DFT results

Calculations on the oxygen–yttrium complex (OF–YCa) in fluorite calcium fluoride (charge state 0, C_3v symmetry) with r2SCAN yield a bond length O-Y (at the defect) of 2.102 Å and a net spin moment of 0 μB.